Calculated properties

transition-state theory on r2SCAN+rVV10 (no better than guessing on published processes) run on bare TiN(100) surface versus an amorphous SiO2 surface with 4.1 OH per nm², initial uptake of MoCl5 after the inhibitor trimethoxy(phenyl)silane (100 Pa; a layer with a one-molecule gap in each cell wherever it stays), precursor at 10 Pa (remark: this method missed its lab check on sticking probabilities; first steps on ideal surfaces, not a film's selectivity; one patch of a glass that a learned potential made; the slab has a lower form; this approach missed its lab check on selectivity) finished: decimal log of the ratio of uptake rates on TiN(100) and on SiO2 at 250 °C = 1.0, decimal log of the ratio of uptake rates on TiN(100) and on SiO2 at 400 °C = 1.8, decimal log of the ratio of uptake rates on TiN(100) and on SiO2 at 550 °C = 2.2